First-principles data

Calculations on the (110) surface of YZrN2 in P4/mmm (9.4 Å film) with r2SCAN meta-GGA yield a surface energy σ of 1.23 J/m2. With DFT (PBEsol), we obtain for the (010) surface of TiSn2 in Fddd (9.7 Å film) a surface energy σ of 1.06 J/m2.